{"formula": "Li5HBr3F", "sg": "Cm", "xc": "HSE06", "remark": "doubtful", "hole effective mass (harmonic mean over directions) [m_0]": 0.840}
{"formula": "PoSe2", "sg": "P-1", "xc": "r2SCAN+D3(BJ)", "atomic volume [A^3/atom]": 29.3}